Calculated properties

We ran r²SCAN on MoW2Si6(100) surface [C2/m] (3.9 Å film) and found that its mean distance to the nearest neighbour is 2.426 Å, its distance between the film's outermost nuclei is 2.788 Å and its shortest distance between two atoms is 2.295 Å.

We ran PBE on a substitutional Bi impurity at the Se site (site 3 of 4) in MoTaSe2Te2 [P1] (1 in 8) and found that its density of states within about 0.4 eV of the Fermi level is 0.536 states/eV per atom.

When Rb3BrI2(110) surface [P4/mmm] (9.1 Å film) is calculated with PBEsol, the mean distance to the nearest neighbour is 3.593 Å, the distance between the film's outermost nuclei is 6.263 Å and the shortest distance between two atoms is 3.455 Å.

We ran PBEsol on a substitutional P impurity at the O site (site 5 of 6) in Zn3CdMg2O6 [P3m1] (1 in 18) (remark: doubtful: it includes the strain energy of another functional's geometry) and found that its substitution energy is 4.3 eV.

When a substitutional N impurity at the O site (site 6 of 8) in TiZr2GeO8 [Cm] (4.17% N) is calculated with PBEsol, the lattice constant a is 11.71 Å, the lattice constant b is 3.858 Å, the lattice constant c is 7.391 Å, the mean distance from the doped site to its 3 nearest neighbours is 2.096 Å and the change in volume per atom is 0.334 %.

When O substituting for N (site 1 of 2) in B3N2P [P3m1] (12.5% O) is calculated with PBEsol, the density of states within about 0.4 eV of the Fermi level is 0.058 states/eV per atom.

When C substituting for N (site 2 of 2) in AlSc2N3 [Immm] (16.7% C) is calculated with r²SCAN (remark: doubtful: the moment doesn't fit the electron count, so bands are partly filled on this k-mesh), the computed widest gap near the Fermi level is 0.296 eV and the computed gap between filled and empty levels is 0.000 eV.

We ran r2SCAN+rVV10 on neutral interstitial H in Cr2Nb2CN [P21/m] (24-atom cell, from the pure elements) (remark: doubtful: it includes the strain energy of another functional's geometry) and found that its defect formation energy is 0.1 eV.

When ordered Ga0.5Al0.5Sb(010) surface [Cm] (8.4 Å film) is calculated with PBE, the surface energy is 0.4 J/m2.

When a neutral H interstitial in AlBN2 [Pmc21] (64-atom cell) is calculated with LDA, the net spin moment of the cell is 1 μB and the largest spin moment on one atom is 0.351 μB.

When InGaSe2 [P-3m1] is calculated with LDA (remark: doubtful: the gap is so narrow that the bands may be inverted), the hole mass (harmonic mean over directions) is 0.076 m_e.

When a neutral missing Hf atom in Zr2HfSe6 [P-3m1] (36-atom cell) is calculated with PBE (remark: doubtful: the moment doesn't fit the electron count, so bands are partly filled on this k-mesh), the net spin moment of the cell is 1.75 μB and the largest spin moment on one atom is 0.314 μB.

We ran PBE+D3(BJ) on a neutral missing Mo atom (site 2 of 4) in ordered MoSe1.75Te0.25 [Pm] (24-atom cell, from the pure elements) and found that its defect formation energy is 4.6 eV.

When a neutral missing Ga atom (site 4 of 4) in AlGa2As3 [P1] (24-atom cell) is calculated with PBEsol, the mean outward shift of the defect site's first shell of neighbours is -0.207 Å and the largest shift of a host atom is 0.251 Å.

When a two-dimensional (2D) nanosheet of BiSb3Te6 [Pm] (2 layers) is calculated with PBEsol+D3, the ionization energy is 4.8 eV.

When a neutral Ga vacancy in GaAl5As6 [P3m1] (48-atom cell, from the pure elements) is calculated with MACE-MPA-0 (machine-learned potential), the defect formation energy is 3.0 eV.